Simulation summary

rVV10 gives C₂₆H₁₆Se₂ (P2₁/c) an E_form of -0.03 eV/atom.